Calculated properties

When thermal-mode ALD of MoSi2, step 1 Mo(C6H6)2, step 2 Si2Cl6, step 3 H2, on the Si-terminated tetragonal MoSi2(112) growth surface (doses: 10 Pa for 2 s then 100 Pa for 10 s then 100 Pa for 10 s, with 5 s purges) is calculated with a mean-field microkinetic model on rev-vdW-DF2 (worse than guessing on published processes) (remark: this model missed its lab check; the model has no sink for the precursor's carbon, so any that stays limits growth; some by-products' volatility is assumed; no growth of MoSi2, with solid SiC favoured; that may be false, as this functional puts deposition too far uphill; the lack of growth may be false, as a ligand can't leave in the model), the net areal density of Mo atoms added per cycle at 200 °C is 0.00 atoms/nm² and the net areal density of Si atoms added per cycle at 200 °C is 0.00 atoms/nm².
When thermal atomic layer deposition of Mo on Mo(110) from MoI4 and B2H6, with MoI4 dosed first (doses: 10 Pa for 2 s then 100 Pa for 10 s, with 5 s purges) is calculated with a mean-field microkinetic model on optB88-vdW//rev-vdW-DF2 (worse than guessing on published processes) (remark: this model missed its lab check; no growth of Mo, with solid MoB2 favoured; that may be false, as this functional puts deposition too far uphill), the net areal density of Mo atoms added per cycle at 200 °C is 0.092 atoms/nm².